Simulation summary

formula  system  theory  remark  bond length d(C-O) [angstrom]  bond length d(C-Cr) [angstrom]  height z (z = 0 at the top heavy atom of the adsorbate-free surface) [angstrom]
hydroxylated monoclinic HfO2(-111) surface (2.3 terminal OH/nm², 2.3 bridging OH/nm²)  C atom (bonded to O and Cr; one of 5 alike) of intact adsorbed Cr(CO)6, coverage 0.76 per nm²  r2SCAN+rVV10  a bond of the surface opens  1.16  1.87  2.2